Calculated properties

Formula, Symmetry, Case, Functional, Remark, Result
"substrate-free ZrO₂ film 5 cation layers thick, cut parallel to the (1̄11) plane of the monoclinic P21/c crystal", -, "HCl adsorbed on both faces, 3 per 44 Å² on each", one-shot HSE06 on r²SCAN+rVV10 orbitals and geometries, not checked against measurements, "surface energy per unit area (mean of both faces, relative to the crystal and free HCl at 0 K) -0.25 J/m²; excess energy over the bulk monoclinic (P21/c) polymorph and free HCl molecules at 0 K -69.5 meV per cation; reaction energy per HCl taken up by the bare film (negative if exothermic) -1.195 eV"
palladium silicide, #189, "(101̄1) face, outer planes as cut: Pd/Si/PdSi/Si at depths of 0.0/0.2/0.7/1.2 Å", rev-vdW-DF2, not checked against measurements, surface energy per unit area (at mid-range chemical potentials) 1.59 J/m²; surface energy per unit area (Si-poor limit) 1.77 J/m²; surface energy per unit area (Si-rich limit) 1.41 J/m²
"t-HfO₂ (110) slab in vacuum (P42/nmc, 6 cation layers)", -, "clean surfaces, (2×1) surface unit cell, relaxed under symmetry constraints, indices of the 3.6 × 3.6 × 5.2 Å bulk cell", HSE06 on r²SCAN+rVV10 geometries, not checked against measurements; keeps its phase only while its symmetry is held, surface energy per unit area (mean of both faces) 1.86 J/m²; total energy relative to the bulk m-phase (P21/c) 658.3 meV per cation; absolute vacuum-level difference between the two surfaces 0.00 eV
"freestanding (101̄0)-oriented film of wurtzite AlN (P63mc, 5 cation layers thick)", -, no adsorbates, one-shot HSE06 on r²SCAN+rVV10 orbitals and geometries, not checked against measurements, surface energy per unit area (mean of both faces) 2.35 J/m²; excess energy over wurtzite bulk (P63mc) 452.9 meV per cation
"substrate-free Hf₀.₅Zr₀.₅O₂ film 5 cation layers thick, cut parallel to the (011) plane of the monoclinic P21/c crystal", -, "interleaved Hf and Zr atomic planes, adsorbate-free", LDA on r²SCAN+rVV10 geometries, not checked against measurements, surface energy per unit area (mean of both faces) 1.94 J/m²; total energy relative to the bulk m-phase (P21/c) 910.5 meV per cation; absolute vacuum-level difference between the two surfaces 0.37 eV
titanium mononitride, #225, "(113) face, miscut from nitrogen-terminated (111), not reconstructed, second most favorable edge in PBEsol at the middle of the chemical potential range, most undercoordinated atom Ti with 3 neighbors, 1.3 N atoms per period short of the bulk-plus-terrace count", RPBE on rescaled PBEsol geometries, not checked against measurements, surface energy per unit area (chemical potentials midway between the pure elements' limits) 2.29 J/m²
scandium trialuminide, #221, "(211) face, outer planes as cut: Al2/AlSc/Al2/AlSc at depths of 0.0/0.8/1.7/2.5 Å", optB88-vdW//rev-vdW-DF2, not checked against measurements, surface energy per unit area (at mid-range chemical potentials) 1.45 J/m²
isolated slab of 6 cation layers cleaved from bulk rutile TiO₂ (P42/mnm) along the (101) plane, -, "2×1 cell, with 2 × (O replaced by 2 F) on each face per 50 Å² cell", r²SCAN on r²SCAN+rVV10 geometries, not checked against measurements, "surface energy per unit area (mean of both faces, relative to the crystal and free HF and H2O at 0 K) -0.09 J/m²; reaction energy relative to the bare film per O replaced by 2 F, consuming HF and releasing H₂O (negative if favorable) -2.065 eV; absolute vacuum-level difference between the two surfaces 0.00 eV"
"freestanding (101̄0)-oriented film of wurtzite GaN (P63mc, 6 cation layers thick)", -, "2×1 in-plane cell, uptake of 2 HCl per face per 33 Å²", PBEsol on r²SCAN+rVV10 geometries, not checked against measurements, "surface energy per unit area (mean of both faces, relative to the crystal and free HCl at 0 K) -0.88 J/m²; 0 K formation energy E_form relative to wurtzite bulk (P63mc) and HCl(g) -151.5 meV per cation; reaction energy per HCl taken up by the bare film (negative if exothermic) -2.735 eV"
a free-standing (100) film of 6 cation layers cut from θ (C2/m) Al2O3, -, "indexed on a 11.8 × 2.9 × 5.6 Å cell, 2×1 cell, with 2 HF taken up on each face per 33 Å² cell", LDA on r²SCAN+rVV10 geometries, not checked against measurements, "surface energy per unit area (mean of both faces, relative to the crystal and free HF at 0 K) -0.48 J/m²; energy relative to bulk corundum (α phase, R3̄c) and isolated HF at 0 K 45.9 meV per cation; energy of the crystal that it was cut from relative to the bulk α (corundum, R-3c) phase 127.8 meV per cation; reaction energy per HF taken up by the bare film (negative if exothermic) -1.420 eV"
iridium monosilicide, #62, "(110) face, outer planes as cut: Ir2/Si/Si/Ir2 at depths of 0.0/0.5/0.9/1.4 Å, axes: 5.6 × 3.3 × 6.3 Å", optB88-vdW//rev-vdW-DF2, not checked against measurements, surface energy per unit area (at mid-range chemical potentials) 2.39 J/m²
vanadium disilicide, #180, "(101̄1) face, outer planes as cut: Si/VSi/V/VSi at depths of 0.0/0.5/1.1/1.7 Å", RPBE//rev-vdW-DF2, not checked against measurements, surface energy per unit area (at mid-range chemical potentials) 2.03 J/m²